Simulation summary

At the PBEsol ΔSCF on r²SCAN+rVV10 geometries level, an N atom (bonded to 2 C and Si, and to Hf of the surface) of intact adsorbed SiH3(NEt2) on amorphous HfO₂ with 6.7 OH groups/nm² (adsorbate coverage of 0.84 per nm²) (remark: its lab check passed, but had no case like this; one small patch, and a learned potential made the glass) shows a BE(N 1s) relative to E_vac of the surface prior to adsorption (single-line experimental calibration) of 403.62 eV.